Computed values

Formula & Symmetry & Functional & Remark & Energy of mixing from ZrPt2Se3Te3 and ZrSn2Se3Te3 in the P3m1 structure [meV/atom] \\
\hline
Zr2Sn3PtSe6Te6 & Cm, monoclinic & PET-OMAD-S (machine-learned potential) & doubtful: it includes the strain energy of another functional's geometry & -10.50 \\